formula; symmetry; functional; result
VIr₂Te₆; C2/m; DFT-r2SCAN; "C11 176 GPa; C12 44.1 GPa; C13 49.3 GPa; C22 151 GPa; C23 39.9 GPa; C33 92.3 GPa"
PbMgHg2F8; P2/m; r2SCAN shifted to the HSE06 gap; "n(0) 1.71; high-frequency relative permittivity 2.92; refractive index at 589 nm 1.74; long-wavelength birefringence 0.043; refractive-index anisotropy at 589 nm 0.048; ν_d 31"